1. Ir6 La4 O19 in I23: r2SCAN meta-GGA E_f -1.90 eV/atom
2. Cu7 K1 S4 in P1: r2SCAN meta-GGA E_f -0.38 eV/atom